| Formula | Symmetry | Case | Theory | Average volume per atom [Å3/atom] |
|---|---|---|---|---|
| Cu-Au-In compound CuAuIn | Imma | - | HSE06 | 19.5 |
| Nb2CoNi5 | C222 | - | r²SCAN | 12.0 |
| In4Al3As2Sb5 | R3m | - | r²SCAN+rVV10 | 30.4 |
| Ti-W compound TiW2 | Fd-3m | - | r²SCAN+rVV10 | 17.0 |
| Sc4NiCu3 | P4/mmm | - | LDA | 15.4 |
| C2HgN2Se2 | P21/c | - | PET-MAD-S 1.6+D3(BJ) (machine-learned potential) | 21.3 |
| actinium copper fluoride (AcCuF6) | C2/m | 2.5 GPa | r²SCAN | 12.4 |
| Ti4Al3 | P6/mmm | - | PBEsol | 15.9 |
| Sc2S2Se | R-3m | - | r²SCAN+rVV10+SOC | 22.4 |
| CsRbH2Cl4 | I422 | - | r²SCAN | 28.5 |
| Cs2BiOF5 | I4mm | - | PBEsol | 22.5 |
| potassium sodium hydride (K2Na3H5) | C2/m | - | r²SCAN | 17.3 |
| sodium indium sulfide (NaInS) | Cmcm | - | HSE06 | 25.4 |
| Pb3SSe2 | C2/c | - | CAM-B3LYP | 29.2 |
| hafnium silver silicide (HfAgSi) | P-6m2 | - | SevenNet-0 (machine-learned potential) | 17.3 |
| barium strontium gold germanide (BaSrAuGe) | R3m | - | PBEsol | 36.6 |